{"formula": "zinc-blende GeSi", "case": "lithium substitutional on germanium (Li_Ge)", "xc": "DD-RSH-CAM", "remark": "this charge state isn't settled", "distance between Li and its nearest neighbor Ge in the +1 charge state [Å]": 2.50, "Li off-site displacement, q = +1 [Å]": 2.27}